Formula, Method, Remark, Log10 of the forward rate constant in s⁻¹ (200 °C), Log10 of the forward rate constant in s⁻¹ (300 °C), Log10 of the forward rate constant in s⁻¹ (400 °C), "Log10 of the backward rate constant in s⁻¹ (300 °C, per site at unit coverages)"
the reaction CHCC* → CCC* + H* on Co/Si-terminated CoSi2(110), harmonic transition-state theory on optB88-vdW//rev-vdW-DF2, the same calculation in rev-vdW-DF2 missed its lab check on barriers, -1.0, 1.6, 3.4, 8.3